Computed values

| Crystal | Symmetry | Case | Method | Remark | Result |
|---|---|---|---|---|---|
| tantalum diboride | #191 | vacancy-mediated migration of Pt, substitutional on the Ta site, paired with V_Ta | DFT-r2SCAN | this method missed its lab check; the ideal crystal is unstable in this method | Q at fixed vacancy concentration 4.61 eV |
| iridium at the Σ5 (310)[001] symmetric tilt grain boundary in bcc molybdenum | - | one segregated atom for every 0.78 nm² of boundary | DFT-r2SCAN | only its sign was checked against measurements | solute-induced change in the work of separation per solute atom in the Rice-Wang model, solute staying where cleavage leaves it (negative = embrittling) -0.28 eV; change in work of separation per unit area (solute left in its as-cleaved position) -0.06 J/m2 |
| otherwise Cl-covered Ge(001)-2×1 | - | reaction GeCl4(g) → GeCl3* + Cl* (dissociative adsorption) at the two atoms of one dimer (bare Ge and bare Ge), 2.56 nm² cell | r2SCAN+rVV10 | this method missed its lab check on barriers | activation energy with respect to the adsorbed reactant 0.53 eV; apparent barrier referenced to separated reactants -0.14 eV; backward reaction barrier 1.72 eV; effective energy barrier (largest climb from any state to any later state on the path) 0.53 eV |
| monoclinic gallium oxide | - | (Be_Ga + Ca_Ga) complex, charge -1, spin 1/2, on the Ga site with 4 O at a mean 1.84 Å and the Ga site with 6 O at a mean 2.00 Å, about C1 symmetry, nucleus: Ga with 6 O at 1.92 to 2.08 Å, 4.0 Å from the atom with the most spin | PBEsol on HSE06 geometries | - | ⁶⁹Ga quadrupolar coupling constant C_Q 9.63 MHz; ∫(ρ↑ − ρ↓) dV over the atom's Voronoi cell 0.001 electrons |
| amorphous In-Zn oxide (In:Zn = 1:2) | - | In atom (with a share of the trapped electrons; neighbours O at 2.17, 2.20, 2.26 and 2.29 Å; nearest metal Zn at 2.76 Å; 2.33 Å from the defect) at an O vacancy holding one H (charge -1; as H on metal; the missing O was bonded to 2 In and 2 Zn; nearest metals Zn at 1.9 Å, In at 2.1 Å, In at 2.3 Å, Zn at 2.7 Å and Zn at 3.2 Å) | DFT-r2SCAN | a learned potential made the glass; it may ionize in a larger cell; metals trap two of the electrons, and in HSE06 such forms are almost never as stable as charge +1 | number of s electrons gained within the atom's sphere on introducing the defect 0.14 |
| nitrogen adatom on free-standing single-layer 1T-SnSe2 | - | - | DFT-HSE06 | the same atoms are lower as another defect; such sites, shapes and spins missed their lab check | d(N–Se) to the nearest neighbour at q = -1 1.72 Å; N height above the top atomic layer in charge state -1 0.33 Å; Bader charge of the N atom in charge state -1 -1.16 e |
| dissociation of adsorbed CH3C(O)2CHC(CH2)O into adsorbed CH3C(O)2CHC(CH)O and H on Rh(100) | - | - | r2SCAN+rVV10//rev-vdW-DF2 | the same calculation in rev-vdW-DF2 missed its lab check | activation energy from the adsorbed reactant 0.85 eV |
| ordered Hf0.5Zr0.5O2 | #7 | (N_O + W_Hf) complex, polar orthorhombic phase, Hf and Zr in alternate (001) planes, charge +3, at a 3-fold site of O, C1 symmetry, local vibrational mode: the 2nd highest of 2 | HSE06 at r2SCAN's lattice | its lab check passed, but had no case like this; the structure may be metastable in r2SCAN; may lie within the host's longitudinal optical band | harmonic frequency ω 887 cm^-1 |